DFT results

We ran MACE-MPA-0+D3(BJ) (machine-learned potential) on Zn₂GeTe₄ (I4̄2m) and found that its shear modulus (Hill average) is 12.47 GPa, its Young's modulus (Hill average) is 33.08 GPa, its elastic constant C11 is 40.54 GPa, its elastic constant C12 is 24.60 GPa, its elastic constant C13 is 29.38 GPa and its elastic constant C33 is 39.01 GPa.
We ran GGA-PBEsol on Sn₂AuCu₃ (P3̄m1) and found that its resistivity times mean free path, ρλ (along c) is 10.58 10⁻¹⁶ Ω m².